{"formula": "YRhAgIn", "sg": "F4̄3m", "xc": "r2SCAN", "In 5s orbital occupancy per atom": 1.2, "DOS-weighted average of E − E_F over occupied In 5s states [eV]": -6.19, "In 5p orbital occupancy per atom": 2.4, "DOS-weighted average of E − E_F over occupied In 5p states [eV]": -2.69}
{"formula": "Ca₃Pt₄Cd₈", "sg": "Fm3̄m", "xc": "r2SCAN", "Pt 5d orbital occupancy per atom": 9.5, "DOS-weighted average of E − E_F over occupied Pt 5d states [eV]": -2.95, "Cd 4d orbital occupancy per atom": 10, "DOS-weighted average of E − E_F over occupied Cd 4d states [eV]": -9.14}
{"formula": "PbSe₂", "sg": "I4/mcm", "xc": "r2SCAN+rVV10", "Pb 6s orbital occupancy per atom": 2.0, "DOS-weighted average of E − E_F over occupied Pb 6s states [eV]": -7.92, "Pb 6p orbital occupancy per atom": 1.6, "Se 4p orbital occupancy per atom": 4.3, "DOS-weighted average of E − E_F over occupied Se 4p states [eV]": -3.22}
{"formula": "Ac₂HgS₄", "sg": "C2/m", "xc": "r2SCAN+rVV10", "Hg 5d orbital occupancy per atom": 9.9, "normalized first moment of the occupied Hg 5d projected density of states about the VBM [eV]": -6.37, "Ac 6d orbital occupancy per atom": 1.7, "Ac 5f orbital occupancy per atom": 0.5, "normalized first moment of the occupied Ac 5f projected density of states about the VBM [eV]": -1.93, "S 3p orbital occupancy per atom": 4.7}
{"formula": "PtZn₃", "sg": "Pmmn", "xc": "r2SCAN", "Pt 5d orbital occupancy per atom": 9.4, "DOS-weighted average of E − E_F over occupied Pt 5d states [eV]": -3.77, "Zn 3d orbital occupancy per atom": 10, "DOS-weighted average of E − E_F over occupied Zn 3d states [eV]": -7.81}
{"formula": "NiAlCr₄S₈", "sg": "F4̄3m", "xc": "r2SCAN", "Ni 3d orbital occupancy per atom": 8.7, "normalized first moment of the occupied Ni 3d projected density of states about the VBM [eV]": -1.51, "Al 3p orbital occupancy per atom": 1.6, "Cr 3d orbital occupancy per atom": 4.7, "normalized first moment of the occupied Cr 3d projected density of states about the VBM [eV]": -2.58, "S 3p orbital occupancy per atom": 4.7}
{"formula": "Ca₂La₅Y", "sg": "I4/mmm", "xc": "r2SCAN", "La 5d orbital occupancy per atom": 2.5, "DOS-weighted average of E − E_F over occupied La 5d states [eV]": -0.77, "La 4f orbital occupancy per atom": 0.1, "DOS-weighted average of E − E_F over occupied La 4f states [eV]": -0.45, "Y 4d orbital occupancy per atom": 1.8, "DOS-weighted average of E − E_F over occupied Y 4d states [eV]": -0.70}
{"formula": "CaLaZn₂Si₂", "sg": "P3̄m1", "xc": "r2SCAN", "La 5d orbital occupancy per atom": 2.4, "DOS-weighted average of E − E_F over occupied La 5d states [eV]": -2.32, "La 4f orbital occupancy per atom": 0.2, "DOS-weighted average of E − E_F over occupied La 4f states [eV]": -1.79, "Zn 3d orbital occupancy per atom": 9.9, "DOS-weighted average of E − E_F over occupied Zn 3d states [eV]": -7.66}